Q: What does r2SCAN+SOC give for a Li-on-In substitution in NaCl-type InSe (1 out of 16)?
A: The substitution energy is -1.74 eV.